DFT (PBEsol) predicts that BaBiSbO6 (space group P312) has an electron effective mass of 0.48 electron masses.
DFT (LDA) predicts that NaLi2YP2 (space group P-3m1) (remark: doubtful: the gap is so narrow that the bands may be inverted) has an electron effective mass of 0.39 electron masses.
DFT (r2SCAN) gives LiTlSSe (space group I212121) an electron effective mass of 0.24 electron masses.
DFT (LDA) predicts that RbLiMg3O4 (space group Cm) has an electron effective mass of 0.37 electron masses.
hybrid DFT (HSE06) predicts that ordered GaP0.4As0.4Sb0.2 (space group R3m) has an electron effective mass of 0.09 electron masses.
HISS predicts that CsNa2InCl6 (space group R3) has an electron effective mass of 0.68 electron masses.
DFT (r2SCAN) gives Cs2InBiI6 (space group R-3) an electron effective mass of 0.16 electron masses.
DFT (r2SCAN) gives ordered CaCd0.5Zn0.5Se2 (space group R3m) an electron effective mass of 0.18 electron masses.
DFT (r2SCAN) gives Na2BeGeSe4 (space group I-4) an electron effective mass of 1.63 electron masses.
PBEsol+U gives Mg2Be3S4Se (space group Imm2) an electron effective mass of 0.43 electron masses.
DFT (PBEsol) gives Ir4SbAs3Se4 (space group R3) an electron effective mass of 0.65 electron masses.
DFT (r2SCAN) gives ScAgS2 (space group R-3m) an electron effective mass of 0.42 electron masses.
hybrid DFT (HSE06) predicts that Hf2ZrSnS8 (space group C2/m) (remark: doubtful) has an electron effective mass of 0.26 electron masses.
DFT (r2SCAN) gives KCdIrH6 (space group F-43m) an electron effective mass of 1.13 electron masses.
TM gives Rb2LuGaCl6 (space group R-3) an electron effective mass of 0.81 electron masses.
hybrid DFT (HSE06) gives Ag3PS4 (space group I-42m) an electron effective mass of 0.24 electron masses.
r²SCAN+D3(BJ)-ATM predicts that ordered Cs0.5Rb1.5Te0.5Se0.5 (space group I212121) has an electron effective mass of 0.33 electron masses.
DFT (r2SCAN) gives SrC2N2Se2 (space group C2/c) (remark: doubtful) an electron effective mass of 1.37 electron masses.
r²SCAN+D3(BJ)-ATM predicts that Ag2CdGeSe4 (space group I-4) has an electron effective mass of 0.08 electron masses.
DFT (PBEsol) gives Cd2HgBe2Te5 (space group R3m) an electron effective mass of 0.09 electron masses.
HISS gives LaSeO3Cl (space group P21/m) (remark: doubtful) an electron effective mass of 1.69 electron masses.
DFT (r2SCAN) gives MgHfIrTl (space group F-43m) an electron effective mass of 1.03 electron masses.
optB88-vdW predicts that ordered Mg0.4Cd0.2Hg0.2Zn0.2Te (space group Cm) has an electron effective mass of 0.10 electron masses.
r²SCAN+D4 predicts that Cs3Au2Cl2Br3 (space group I4/mmm) has an electron effective mass of 0.36 electron masses.
DFT (PBEsol) predicts that LaAuSO2 (space group P21) has an electron effective mass of 0.90 electron masses.
BLYP predicts that NaIrS2 (space group R3m) has an electron effective mass of 0.38 electron masses.
DFT (PBEsol) predicts that Y3Tl3S3TeSe2 (space group Cm) (remark: doubtful) has an electron effective mass of 1.28 electron masses.
BLYP predicts that RbKMgGeO4 (space group I-4) has an electron effective mass of 0.41 electron masses.
DFT (PBEsol) gives CaPbTi2O6 (space group Pmm2) (remark: doubtful) an electron effective mass of 0.85 electron masses.
DFT (r2SCAN) gives Zn5In2S8 (space group I-4m2) an electron effective mass of 0.20 electron masses.
DFT (PBEsol) gives Cd5ZnSe2S2Te2 (space group Cm) an electron effective mass of 0.07 electron masses.
OFR2 predicts that HfPtSSe3 (space group Pm) (remark: doubtful) has an electron effective mass of 0.34 electron masses.